Computed values

Crystal, Symmetry, Theory, net magnetization [μB/atom]
TaCoP, "Pnma, no. 62", r2SCAN meta-GGA, 0.2
KSr2PuO5, "Immm, no. 71", r2SCAN meta-GGA, 0.0
K2Cr2US6, "C2/m, no. 12", r2SCAN meta-GGA, 0.7
Zr4NiCu, "Cmmm, no. 65", r2SCAN meta-GGA, 0.0
Gd6RuSi2S14, "P3, no. 143", r2SCAN meta-GGA, 0.6
Sc2Fe5AlB2, P4/mbm, r2SCAN meta-GGA, 0.8
Gd5Au2Sb, "I4/mcm, no. 140", r2SCAN meta-GGA, 5.0
NpBrCl2, Cc, r2SCAN+U, 1.0
Ag2Cu3F8, P-1, r2SCAN+U, 0.2
Rb2WBr2Cl4, I4/mmm, r2SCAN+U+rVV10, 0.0
FrFeVF6, "Imma, no. 74", r2SCAN+U, 0.0
Ba4LaNb3O12, "Fmm2, no. 42", r2SCAN meta-GGA, 0.0
V4AuGa, "Cmmm, no. 65", r2SCAN meta-GGA, 0.0
NaNbF5, "C2/c, no. 15", r2SCAN meta-GGA, 0.1
Zr2Mo3Cr, "R-3m, no. 166", r2SCAN meta-GGA, 0.0
K2TiOs3O12, "C2, no. 5", r2SCAN meta-GGA, 0.1
K2PbCuF8, "P-1, no. 2", r2SCAN meta-GGA, 0.1
Na4Y3US8, "R-3m, no. 166", r2SCAN meta-GGA, 0.0
FeCo2AuN, "P4/mmm, no. 123", r2SCAN meta-GGA, 1.2
FeIrBr6, "P-31c, no. 163", r2SCAN+U+rVV10, 0.0
MnCoAl12, "Amm2, no. 38", r2SCAN meta-GGA, 0.0
Ti4WPd3, "P4/mmm, no. 123", r2SCAN meta-GGA, 0.0
Fr2NbBr5Cl, "I4mm, no. 107", r2SCAN+rVV10, 0.0
La2FeGa3, "P6_3/mmc, no. 194", r2SCAN meta-GGA, 0.0